According to r2SCAN+rVV10, cubic zinc-blende Ga0.75Sc0.25N with 2.08% of the cations substituted by La (stress-free, one quasi-random Ga35Sc12LaN48 cell) has an average effective coordination number of Ga of 4.0, a mean interatomic distance from Ga to its bonded neighbors of 1.962 Å, an average effective coordination number of Sc of 4.0, a mean interatomic distance from Sc to its bonded neighbors of 2.070 Å, an average effective coordination number of La of 4.0 and a mean interatomic distance from La to its bonded neighbors of 2.308 Å.
According to B2GP-PLYP-D3(BJ)//ωB97X-D3(BJ), the gas-phase dissociative ionization e⁻ + In(NMe3) → In⁺ + NMe3 + 2 e⁻ (remark: not checked against measurements) has a thermodynamic energy threshold E_thr at 0 K of 6.19 eV.
At the B2GP-PLYP-D3(BJ)//ωB97X-D3(BJ) level, the gas-phase dissociative ionization e⁻ + Co(acac)3 → Co(acac)2 + acac⁺ (rearranged) + 2 e⁻ (acac: acetylacetonato) (remark: not checked against measurements) shows a thermodynamic energy threshold E_thr at 0 K of 9.93 eV.
According to rev-vdW-DF2 on r2SCAN+rVV10 geometries, the reaction Si-CH3 + HF → Si-F + CH4 of one molecule with one Si-CH3 bond in porous OSG (SiCOH) network of composition Si27C18O45H54 with three Si atoms for every two methyl groups (at one 1.84 Å bond picked for a low transition state, with the attacked Si bonded to O at 1.62, O at 1.62, O at 1.63 and C at 1.84 Å, and the leaving C to H at 1.09, H at 1.10, H at 1.10 and Si at 1.84 Å at angles of 110°, 111° and 111° to the bond) (remark: not checked against measurements; the glass is a bond-switching model) has a relative energy ΔE of the reactant complex (free gas + empty glass = 0) of -0.40 eV.
At the DD-PBE0 on HSE06 geometries level, a substitutional S dopant (SSi) in diamond cubic silicon (charge +1, spin 1/2, about C3v symmetry, nucleus: Si with 4 Si at 2.35 to 2.37 Å, 2.35 Å from the atom with the most spin, mean of 9 alike) (remark: the isotropic part lacks core polarization) shows a ²⁹Si Fermi contact term of 4.87 MHz and an axial component b of the ²⁹Si hyperfine tensor (A∥ = a + 2b) of 0.13 MHz.
According to r2SCAN-D4//ωB97X-D3(BJ), the gas-phase reaction e + SiFBrI → SiBrI + F⁺ + 2e (remark: not checked against measurements) has a thermodynamic energy threshold E_thr at 0 K of 22.42 eV.
According to r2SCAN+rVV10, the zinc-blende phase of AlN in which zinc substitution for 12.5% of the cations is compensated by vacancies on 4.17% of the nitrogen sublattice (stress-free, one quasi-random Al42Zn6N46 cell) has a volume per cation of 21.38 Å3.
According to LDA on r2SCAN geometries, the twin lamella three spacings thick on (111) in CdTe (space group F-43m) (both faces together) has a change in electron potential energy across the fault in the direction of the cation face of 0.004 eV.
According to r²SCAN, a Ga atom (bonded to 5 O; 2.87 Å from the defect) at an O vacancy holding two H (charge +2; as one H on metal and a hydroxyl; the missing O was bonded to 1 In and 2 Ga; nearest metals Ga at 2.0 Å, In at 2.0 Å, Ga at 2.5 Å, Zn at 3.5 Å and Ga at 3.5 Å) in amorphous In-Ga-Zn-O (In:Ga:Zn = 2:3:1) (remark: not checked against measurements; a learned potential made the glass; without the cell's charged background, about 0.2 eV higher per unit of positive charge; with the core hole its sign may differ) has an initial-state contribution to the Ga 1s binding energy shift from the average over Ga atoms in the defect-free film of -0.03 eV and an initial-state chemical shift of the Ga 1s XPS binding energy from the same atom's defect-free value of 0.31 eV.
At the HSE06 on r2SCAN geometries level, S on C's site at the antiphase boundary on (110) in silicon carbide (space group F-43m, No. 216) (after sliding sideways from the ideal structure, charge 0) (remark: not checked against measurements; the cell has little or no gap; the reference site may not be converged; the charge may not stay on the guest) shows an E_seg at the site nearest the fault plane, negative for binding of -0.328 eV.
At the HSE06 on r2SCAN geometries level, a Zn atom (bonded to 4 O at 1.92 to 2.01 Å) in InGaZnO4 in the amorphous state (defect-free, quenched sample 4) (remark: such values missed their lab check; a learned potential made the glass; the sign means little, as η is near 1) shows a zinc-67 quadrupolar coupling C_Q of -19.2 MHz.
According to B2GP-PLYP-D3(BJ)//ωB97X-D3(BJ), gaseous InOBr (name: bromooxoindium) (remark: not checked against measurements) has a vertical ionization energy of 9.67 eV, an ionization energy (adiabatic, cation rearranged) of 8.83 eV, a VEA of 1.05 eV, an adiabatic electron affinity (AEA) of 1.77 eV and an anion vertical detachment energy of 3.18 eV.